Simulation summary

| Crystal | Symmetry | System | Method | Density of states within about 0.2 eV of the Fermi level [states/eV per atom] |
|---|---|---|---|---|
| orthorhombic titanium molybdenum silicide (TiMoSi<sub>4</sub>) | F222 | (110) surface, thickness t = 6.1 Å | DFT-PBEsol | 0.613 |
| CrB-type calcium monosilicide | - | (001) surface, thickness t = 5.8 Å | DFT (r2SCAN) | 1.075 |